{"formula": "Tl2HgSiS4", "sg": "I-42m", "xc": "a calculation of effective masses (r2SCAN on HSE06's structure, without spin-orbit coupling)", "direction-averaged hole mass [m_e]": 1.42, "electron DOS mass [m_e]": 0.58, "lightest principal electron mass [m_e]": 0.21, "largest principal value of the conduction-band effective mass tensor [m_e]": 1.01, "vertical energy gap from the conduction band edge to the next band up [eV]": 1.70, "hole density-of-states effective mass [m_e]": 2.06}
{"formula": "CaC6", "sg": "P6/mmm", "xc": "r2SCAN with the coupling to phonons", "electronic heat capacity coefficient γ_el (r2SCAN functional) [mJ/(mol K²)]": 7.52}
{"formula": "TlScTe2", "sg": "R-3m", "xc": "derived from perturbation theory for the dielectric response (r2SCAN)", "refractive index for light polarised along the slowest principal axis": 3.40, "⟨Z*⟩(Tl) [e]": 2.37}
{"formula": "Rb2WN2F2", "sg": "Fmm2", "xc": "r²SCAN", "volume [A^3/atom]": 17}